We ran DFT (r2SCAN) on an O atom (bonded to 4 In at 2.18 to 2.30 Å) in amorphous In-Ga-Zn oxide (In:Ga:Zn = 5:1:3) (defect-free, quenched sample 5) (remark: such values missed their lab check; a learned potential made the glass) and found that its NQCC C_Q for ¹⁷O is 1.39 MHz and its asymmetry η$_Q$ of the quadrupole coupling tensor is 0.39.

When the [001] step on the (110) surface of cubic rhodium metal (space group Fm$\bar{3}$m) (not reconstructed, height of one monolayer) is calculated with DFT-PBEsol (remark: the same calculation in r2SCAN+rVV10 missed its lab check; not converged with the slab's thickness or the k-mesh), the isolated-ledge energy per unit length extrapolated from vicinal surfaces with 4.0–14.7 Å wide terraces is 75.4 meV/Å.

We ran r²SCAN+rVV10//rev-vdW-DF2 on the dissociation of adsorbed CH$_3$C(CH)C(CH$_2$)CH$_3$ into adsorbed CH$_3$C(CH)C(CH)CH$_3$ and H on the Al/Ru-terminated RuAl(110) surface (remark: not checked against measurements; the slab's lower magnetic state isn't used) and found that its ΔE$_{rxn}$ (species adsorbed separately) is -0.26 eV.

We ran r²SCAN+rVV10 on V-doped 2H-MoTe$_2$ (P63/mmc) with 3.12% of Mo sites substituted (4.1×10²⁰ cm⁻³) (bulk layered structure, periodic neutral dopants, host r2SCAN+rVV10 lattice, Wyckoff site symmetry -6m2) (remark: not checked against measurements; the moment in the relaxation may come from a coarse k-mesh) and found that its net magnetic moment per dopant is 0.32 μ_B.